DFT results

When HoAuSn (space group F-43m) is calculated with HSE06 hybrid DFT, the intrinsic conductivity normalised by the relaxation time τ at 300 K is 0.095 ×10¹⁸ per Ω m s, the intrinsic conductivity normalised by the relaxation time τ at 600 K is 1.8 ×10¹⁸ per Ω m s and the intrinsic conductivity normalised by the relaxation time τ at 900 K is 5.8 ×10¹⁸ per Ω m s.

When free holes in CaPtF6 (space group R-3) is calculated with HSE06+SOC (remark: The holes are so heavy that they may hop rather than move in bands, which the calculation assumes), the peak thermoelectric power factor per relaxation time at 300 K is 5.2 ×10¹⁰ W/(m K² s), the peak thermoelectric power factor per relaxation time at 600 K is 3.7 ×10¹⁰ W/(m K² s) and the peak thermoelectric power factor per relaxation time at 900 K is 2.7 ×10¹⁰ W/(m K² s).

We ran HSE06+SOC on CB electrons in ZnSnSbAs (space group R3m) and found that its absolute Seebeck coefficient S(T = 900 K) at doping level N = 1e+18 cm⁻³ is -109 μV/K, its absolute Seebeck coefficient S(T = 900 K) at doping level N = 1e+19 cm⁻³ is -217 μV/K and its absolute Seebeck coefficient S(T = 900 K) at doping level N = 1e+20 cm⁻³ is -168 μV/K.

When SrYCuS3 (space group Pnma) is calculated with r2SCAN meta-GGA (remark: without LO-TO splitting), the highest Γ-point phonon frequency is 309 1/cm.

We ran r2SCAN meta-GGA on Ag2GeO3 (space group P212121) and found that its r.m.s. amplitude of vibration of silver parallel to the a axis at 298 K is 0.120 Å, its r.m.s. amplitude of vibration of silver parallel to the b axis at 298 K is 0.127 Å, its Ag c-axis RMS displacement at 298 K is 0.129 Å, its r.m.s. amplitude of vibration of germanium parallel to the a axis at 298 K is 0.096 Å, its r.m.s. amplitude of vibration of germanium parallel to the b axis at 298 K is 0.098 Å and its Ge c-axis RMS displacement at 298 K is 0.095 Å.

When Ba3Al10GeO20 (space group C2/m) (temp. 600 K) is calculated with r2SCAN meta-GGA, the phonon frequency below which 50% of the heat is carried is 55 1/cm and the phonon frequency below which 90% of the heat is carried is 399 1/cm.

When CB electrons in CaS2O3·6H2O (space group P-1) is calculated with HSE06+SOC, the peak thermoelectric power factor per relaxation time at 300 K is 3.3 ×10¹⁰ W/(m K² s), the peak thermoelectric power factor per relaxation time at 600 K is 7.0 ×10¹⁰ W/(m K² s) and the peak thermoelectric power factor per relaxation time at 900 K is 8.8 ×10¹⁰ W/(m K² s).

When GaSe2 (space group P1) is calculated with HSE06 hybrid DFT, the ion-clamped dielectric constant is 7.87, the index of refraction (n) is 2.81, the birefringence magnitude is 0.818, the reflectivity below the band gap is 0.225 and the electronic polarizability volume is 12.4 Å³ per formula unit.

When CdSbS2Br (space group C2/m) is calculated with r2SCAN meta-GGA, the convex hull distance ΔE_hull is 0.0 meV per atom, the cohesion energy is 2.81 eV per atom, the volumetric mass density is 4.97 g/cc and the spin-orbit-corrected formation energy per atom is -0.634 eV per atom.

We ran r2SCAN meta-GGA on TiCu2P2 (space group P-3m1) and found that its plasma frequency ωp is 2.5 eV, its root-mean-square Fermi velocity is 0.44 ×10⁶ m/s, its density of states at the Fermi level for both spins is 0.18 per eV per atom, its electron-phonon coupling strength is 0.13, its electron-phonon coupling parameter for transport is 0.17 and its median phonon energy weighted by α_tr²F(ω)/ω is 21 meV.

We ran r²SCAN+rVV10 on YAl3Cl12 (space group P3112) and found that its phonon cutoff frequency is 593 1/cm and its frequency of the highest longitudinal optical (LO) mode at the Γ point is 590 1/cm.

We ran r2SCAN meta-GGA on CaBi2TiO6 (space group R3) (remark: signs depend on the cell's orientation) and found that its electro-optic tensor element r33 is -12.3 pm/V, its electro-optic tensor element r13 is -8.32 pm/V, its electro-optic tensor element r51 is -4.77 pm/V, its electro-optic tensor element r41 is -4.22 pm/V, its electro-optic tensor element r11 is -4.09 pm/V and its electro-optic tensor element r22 is -2.05 pm/V.